* orthorhombic SrCa3GeSi3 [Pmm2, No. 25]: DFT (r2SCAN) permittivity at 633 nm (ε1) 13, permittivity at 633 nm (ε2) 7.3
* tetragonal MgHfGa6 [P4/mmm, No. 123]: DFT (r2SCAN) permittivity at 633 nm (ε1) -21, permittivity at 633 nm (ε2) 33
* orthorhombic Y3Ag3In8 [Immm, No. 71]: DFT (r2SCAN) permittivity at 633 nm (ε1) -2.8, permittivity at 633 nm (ε2) 28
* orthorhombic YSc3Au2 [Pmc21, No. 26]: DFT (r2SCAN) permittivity at 633 nm (ε1) -2.0, permittivity at 633 nm (ε2) 16
* cubic La3BiN [Pm-3m, No. 221]: r²SCAN+rVV10 permittivity at 633 nm (ε1) -0.68, permittivity at 633 nm (ε2) 8.2
* monoclinic Pd8AuIn2 [C2/m, No. 12]: DFT (r2SCAN) permittivity at 633 nm (ε1) -8.2, permittivity at 633 nm (ε2) 17
* tetragonal ZnGa3Al12 [P4/mmm, No. 123]: DFT (r2SCAN) permittivity at 633 nm (ε1) -61, permittivity at 633 nm (ε2) 33
* CuAl2-type Ta2Ni [I4/mcm, No. 140]: DFT (r2SCAN) permittivity at 633 nm (ε1) -2.1, permittivity at 633 nm (ε2) 26
* tetragonal TaNbRuRh [I-4m2, No. 119]: DFT (r2SCAN) permittivity at 633 nm (ε1) 11, permittivity at 633 nm (ε2) 32
* Pd8Bi2Sb [C2/m]: DFT (r2SCAN) permittivity at 633 nm (ε1) -6.8, permittivity at 633 nm (ε2) 19
* Ti2WIn [P4/mmm]: DFT (r2SCAN) permittivity at 633 nm (ε1) 10, permittivity at 633 nm (ε2) 24
* orthorhombic Zr2IrPt [Amm2, No. 38]: DFT (r2SCAN) permittivity at 633 nm (ε1) 4.5, permittivity at 633 nm (ε2) 19
* monoclinic Ba2LaAl2Sb4 [C2/m, No. 12]: r²SCAN+rVV10 permittivity at 633 nm (ε1) 13, permittivity at 633 nm (ε2) 9.1
* fcc Th: DFT (r2SCAN) permittivity at 633 nm (ε1) -19, permittivity at 633 nm (ε2) 35
* orthorhombic Ir5PdAl6 [Cmmm, No. 65]: DFT (r2SCAN) permittivity at 633 nm (ε1) -1.4, permittivity at 633 nm (ε2) 13
* orthorhombic SrNi2Sn2 [Fddd, No. 70]: DFT (r2SCAN) permittivity at 633 nm (ε1) -3.3, permittivity at 633 nm (ε2) 9.5
* orthorhombic Pd3Pt2Au3 [Immm, No. 71]: DFT (r2SCAN) permittivity at 633 nm (ε1) -13, permittivity at 633 nm (ε2) 18
* BaLa2NbN4 [Cmcm]: DFT (r2SCAN) permittivity at 633 nm (ε1) 4.3, permittivity at 633 nm (ε2) 0.80
* Ni5CuAl4 [P4/mmm]: DFT (r2SCAN) permittivity at 633 nm (ε1) -5.0, permittivity at 633 nm (ε2) 11
* tetragonal Ba2Pt3CuZn4 [P-4m2, No. 115]: DFT (r2SCAN) permittivity at 633 nm (ε1) -6.8, permittivity at 633 nm (ε2) 14
* NaNi(CO3)2 [R-3]: r²SCAN+U permittivity at 633 nm (ε1) 2.0, permittivity at 633 nm (ε2) 1.1
* DyCd3 [Cmcm]: DFT (r2SCAN) permittivity at 633 nm (ε1) -8.0, permittivity at 633 nm (ε2) 15
* monoclinic La6BiP2Se3 [C2/m, No. 12]: r²SCAN+rVV10 permittivity at 633 nm (ε1) 6.3, permittivity at 633 nm (ε2) 2.7
* monoclinic Mg4Pt2Au3 [C2/m, No. 12]: DFT (r2SCAN) permittivity at 633 nm (ε1) -13, permittivity at 633 nm (ε2) 13
* tetragonal Hf2TiPtN [P4/mmm, No. 123]: DFT (r2SCAN) permittivity at 633 nm (ε1) 2.4, permittivity at 633 nm (ε2) 18
* rhombohedral YRh4GaSn2 [R-3m, No. 166]: DFT (r2SCAN) permittivity at 633 nm (ε1) -0.06, permittivity at 633 nm (ε2) 14
* tetragonal Rh2AsTe [P4mm, No. 99]: r²SCAN+rVV10 permittivity at 633 nm (ε1) 16, permittivity at 633 nm (ε2) 15
* Rh2Sb [Fm-3m]: DFT (r2SCAN) permittivity at 633 nm (ε1) -4.4, permittivity at 633 nm (ε2) 21
* tetragonal Mn3Ni4Al [I4/mmm, No. 139]: DFT (r2SCAN) permittivity at 633 nm (ε1) -1.1, permittivity at 633 nm (ε2) 14
* monoclinic Ca2Pd3As2 [C2/m, No. 12]: DFT (r2SCAN) permittivity at 633 nm (ε1) 1.4, permittivity at 633 nm (ε2) 14
* hexagonal Ti5Si3B [P63/mcm, No. 193]: DFT (r2SCAN) permittivity at 633 nm (ε1) 5.9, permittivity at 633 nm (ε2) 21
* trigonal HfNbCAs [P-3m1, No. 164]: DFT (r2SCAN) permittivity at 633 nm (ε1) 0.35, permittivity at 633 nm (ε2) 19